AM05 gives PbSi5Ge6 in P3m1 (-2% uniaxial strain along [0001]) a density of states within about 0.4 eV of the Fermi level of 0.101 states/eV per atom, an energy relative to the unstrained cell of 3.446 meV/atom and a uniaxial stress, positive in tension of -2.336 GPa.
GGA-PBE gives HfZr2Ni3 in Amm2, No. 38 a density of states within about 0.4 eV of the Fermi level of 0.788 states/eV per atom.